compound	system	method	remark	result
F-covered Re(0001) (1.0 F atoms per nm² on the terrace)	etch step *ReF + *F → ReF2(g) (the Re is an adatom, and takes F from the terrace), lateral cell area of 1.05 nm²	r²SCAN+rVV10	-	ZPVE correction to the reaction barrier -0.02 eV
otherwise H-covered Si(001)-2×1	reaction CH3* + H* → CH4(g) (recombinative desorption) at the two atoms of one dimer (Si-CH3 and Si-H), 2.36 nm² cell	r²SCAN+rVV10	-	ZPE correction to E_a -0.09 eV; zero-point correction to ΔE_rxn, to the separated products -0.01 eV
α-cristobalite SiO2(101) with 4.9 single silanols per nm²	etch step (*O)3Si(OH) + HF(g) → (*O)2SiF(OH) + *OH (HF breaking the Si-O back bond), 1.63 nm² cell	r²SCAN+rVV10	-	ΔE_ZPE for the barrier measured from the adsorbed state -0.06 eV; ZPE(TS) − ZPE(separated reactants) 0.03 eV; zero-point correction to the adsorption energy before reaction 0.09 eV; zero-point correction to ΔE_r, infinitely separated reactants to product 0.11 eV
adatom-reconstructed clean Ge(111)-2×2	reaction Ge2H6(g) → GeH3* + GeH3* (dissociative adsorption; GeH3 goes to the Ge adatom and GeH3 to the Ge rest atom) at an adatom and the nearest rest atom (bare Ge and bare Ge), 1.66 nm² slab cell	r²SCAN+rVV10	-	ZPE(TS) − ZPE(adsorbed state) -0.03 eV; zero-point correction to E_TS, with the separated reactants as the zero of energy -0.03 eV; zero-point energy correction to the adsorption energy before reaction 0.01 eV; change in the product's energy relative to the separated reactants on including ZPE 0.02 eV
hydroxyl-terminated β-Ga2O3(010), 5.8 terminal OH and 5.8 bridging OH per nm²	reaction O-GaEt2* + H2O → O-GaEt(OH)* + C2H6 (co-reactant's ligand exchange; following O-H* + GaEt3 → O-GaEt2* + C2H6; the grafted Ga is bonded to one O and one OH of the surface), 1.37 nm² slab cell	r²SCAN+rVV10	-	ZPE(TS) − ZPE(adsorbed state) -0.15 eV; zero-point correction to E_TS, with the separated reactants as the zero of energy -0.03 eV; zero-point energy correction to the adsorption energy before reaction 0.12 eV; ZPE(separated products) − ZPE(separated reactants) 0.05 eV
GaAs(110) (clean surface)	etch step HF(g) → F (on 1 Ga) + H (on 1 As) (HF splitting its H-F bond, starting over Ga and As), periodic slab with a lateral area of 1.35 nm²	r²SCAN+rVV10	-	zero-point vibrational energy (ZPVE) correction to the barrier height from the adsorbed state -0.13 eV; ZPE correction to E_TS (referenced to the separated reactants) -0.08 eV; ZPE correction to the reactant adsorption energy 0.05 eV; zero-point term in the energy of reaction, referenced to the separated reactants 0.00 eV
(2×1) phase of Cl-covered Si(001)	reaction P(SiH3)3(g) + Cl* → P(SiH3)2* + SiH3Cl(g) (exchange with a surface group; the two bonds swap partners) at a surface Ge atom next to Si, 2.36 nm² slab cell	r²SCAN+rVV10	-	ZPE(TS) − ZPE(adsorbed state) 0.07 eV; zero-point correction to E_TS, with the separated reactants as the zero of energy 0.08 eV; zero-point energy correction to the adsorption energy before reaction 0.02 eV; ZPE(separated products) − ZPE(separated reactants) 0.04 eV
m-HfO2(-111) fluorinated to 18.3 F per nm²	ligand transfer F* + Si(CH3)4 → CH3* + SiF(CH3)3, which hands CH3 to a top Hf atom (originally bonded to 5 F and 3 O), lateral cell area of 1.31 nm²	r²SCAN+rVV10	other bonds change too; the starting site has a lower form; the surface is metastable, as it has a lower form	ΔE_ZPE for the barrier measured from the adsorbed state -0.01 eV; ZPE(TS) − ZPE(separated reactants) 0.03 eV